| Compound | Space group | System | Method | Remark | Result |
|---|---|---|---|---|---|
| Ni2AuSn | Amm2 | - | SevenNet-0 (machine-learned potential) | doubtful: it relaxed to a cell whose proportions differ from the given one's by over 8% | Hill-averaged shear modulus GH 20.44 GPa; Young's modulus (Voigt–Reuss–Hill average) 57.98 GPa; Voigt-Reuss-Hill Poisson ratio ν_VRH 0.418; speed of sound (longitudinal, polycrystalline) 3.538 km s⁻¹; transverse sound velocity vt of the polycrystalline aggregate 1.327 km s⁻¹; elastic-constant Debye temperature TD 179.9 K |
| La6GeAs2 | Amm2, no. 38 | - | SevenNet-0 (machine-learned potential) | - | Hill-averaged shear modulus GH 8.56 GPa; Young's modulus (Voigt–Reuss–Hill average) 24.32 GPa; Voigt-Reuss-Hill Poisson ratio ν_VRH 0.421; speed of sound (longitudinal, polycrystalline) 3.102 km s⁻¹; transverse sound velocity vt of the polycrystalline aggregate 1.143 km s⁻¹; elastic-constant Debye temperature TD 124.7 K |
| HfSnS4 | P-3m1, no. 164 | keeping the HfTiS4 lattice | rVV10 | - | Hill-averaged shear modulus GH 30.87 GPa; Young's modulus (Voigt–Reuss–Hill average) 79.18 GPa; second-order elastic constant C11 166.1 GPa; second-order elastic constant C12 47.71 GPa; second-order elastic constant C13 26.40 GPa |
| WPd3Rh5 | Imm2, no. 44 | - | SevenNet-l3i5 (machine-learned potential) | - | Hill-averaged shear modulus GH 71.03 GPa; Young's modulus (Voigt–Reuss–Hill average) 193.9 GPa; Voigt-Reuss-Hill Poisson ratio ν_VRH 0.365; speed of sound (longitudinal, polycrystalline) 5.136 km s⁻¹; transverse sound velocity vt of the polycrystalline aggregate 2.368 km s⁻¹; elastic-constant Debye temperature TD 323.3 K |
| Mn2SbBi | R-3m, no. 166 | - | PET-OMat-S (machine-learned potential) | - | Hill-averaged shear modulus GH 15.76 GPa; Young's modulus (Voigt–Reuss–Hill average) 43.65 GPa; second-order elastic constant C11 85.20 GPa; second-order elastic constant C12 46.64 GPa; second-order elastic constant C13 58.28 GPa; second-order elastic constant C33 74.61 GPa |
| Zr6VSb2 | P-62m, no. 189 | - | PET-OMat-S (machine-learned potential) | - | Hill-averaged shear modulus GH 40.25 GPa; Young's modulus (Voigt–Reuss–Hill average) 106.4 GPa; second-order elastic constant C11 155.2 GPa; second-order elastic constant C12 84.04 GPa; second-order elastic constant C13 78.59 GPa; second-order elastic constant C33 115.1 GPa |
| Sn2Ge4SeTe5 | C2/m | - | SevenNet-0 (machine-learned potential) | - | Hill-averaged shear modulus GH 25.60 GPa; Young's modulus (Voigt–Reuss–Hill average) 62.19 GPa; Voigt-Reuss-Hill Poisson ratio ν_VRH 0.215; speed of sound (longitudinal, polycrystalline) 3.409 km s⁻¹; transverse sound velocity vt of the polycrystalline aggregate 2.054 km s⁻¹; elastic-constant Debye temperature TD 221.7 K |
| Cu2GeSSe2 | Cmc21 | - | PET-MAD-S 1.6 (machine-learned potential) | - | Hill-averaged shear modulus GH 27.48 GPa; Young's modulus (Voigt–Reuss–Hill average) 72.44 GPa; Voigt-Reuss-Hill Poisson ratio ν_VRH 0.318; speed of sound (longitudinal, polycrystalline) 4.417 km s⁻¹; transverse sound velocity vt of the polycrystalline aggregate 2.282 km s⁻¹; elastic-constant Debye temperature TD 278.2 K |